First-principles data

Q: What does HSE06+SOC give for electrons in MgTa2S4 (Imm2)?
A: The Seebeck coefficient (1e+18 cm⁻³ doping, 900 K) is -98 uV/K, the Seebeck coefficient (1e+19 cm⁻³ doping, 900 K) is -336 uV/K, the Seebeck coefficient (1e+20 cm⁻³ doping, 900 K) is -294 uV/K and the Seebeck coefficient (1e+21 cm⁻³ doping, 900 K) is -122 uV/K.

Task: estimate the r2SCAN+SOC result for hole transport in ordered Hg0.5Cd0.5Te (Cm, no. 8) (remark: The undoped crystal's own electrons and holes change the coefficient by 10 μV/K or more up to 10¹⁸ per cm³ at 300 K, up to 10¹⁹ at 600 K and up to 10¹⁹ at 900 K, and the second set's often at heavier doping and lower temperature too. Those values, of which some even have their sign reversed, hang on the gap, and on giving electrons and holes the same relaxation time. r2SCAN usually makes a gap too narrow. HSE06 gives these bands a gap of 0.46 eV).
Answer: Seebeck coefficient (1e+18 cm⁻³ doping, 900 K) -69 uV/K, Seebeck coefficient (1e+19 cm⁻³ doping, 900 K) 86 uV/K, Seebeck coefficient (1e+20 cm⁻³ doping, 900 K) 207 uV/K and Seebeck coefficient (1e+21 cm⁻³ doping, 900 K) 79 uV/K